First-principles data

According to r²SCAN, the (110) surface of SrCu2O4 (I41/a) (ending in half a plane of Cu over O) has a calculated surface gap of 0.33 eV.